Simulation summary

Within r²SCAN, Mn2AuAl (Pmmm) (under biaxial strain of -0.75% in the (001) plane) is found to have a density of states within about 0.2 eV of the Fermi energy of 0.604 states/eV per atom, a mean Fermi velocity ⟨vF⟩ of 3.788 10⁵ m/s, a spin polarization near EF of -45.04 % and a maximum atom-resolved spin moment of 3.534 μ_B.

Within vdW-DF-C09, PbSi2 (C2/m) (under biaxial strain of +1.6% in the (001) plane) is found to have a density of states within about 0.2 eV of the Fermi energy of 0.089 states/eV per atom.

Within revPBE, ordered Hf0.25Ti0.75Si (Pm) (+3% [010] uniaxial strain) is found to have a cell volume per atom of 16.0 Å³/atom.

ordered PtSn0.5Si0.5 (Pmn2_1) (under biaxial strain of -1% in the (001) plane) was studied in PET-OMAD-S (machine-learned potential), where its strain energy per atom equals 2.254 meV per atom and its average in-plane normal stress (+ tensile, − compressive) equals -2.159 GPa.